First-principles data

At the r2SCAN+rVV10 level, the band of the C-C stretch of CH3 bonded to C (mixed with the N-C stretch of CH2 bonded to C and N; rock of CH3 bonded to C; the lower in wavenumber of 2 such; one mode per cell) at the reacting site before the step O-H* + O-Hf(NEtMe)3* → (O)2Hf(NEtMe)2* + HNEtMe (earlier: Hf(NEtMe)4 binds at O-H and loses NEtMe as HNEtMe) on SiO₂ (amorphous, surface OH: 4.1 nm⁻²) (cell area 1.5 nm²) (remark: not checked against measurements; one small patch, and a learned potential made the glass) shows an integrated IR absorption intensity per cell, polarised along the surface normal of 36 km/mol.
At the rev-vdW-DF2 level, the reaction Al(N(CH3)2)(Cp)* → Al(Cp)* + N(CH3)2* on Al-terminated D023-ZrAl3(110) shows a length of the breaking Al-N bond in the transition state of 3.06 angstrom, a magnitude of the imaginary frequency at the transition state in the rigid-slab approximation of 54 1/cm, a q_Bader(ads) at the TS of -0.76 e and a ΔE_ZPE‡ for the forward reaction of -0.03 eV.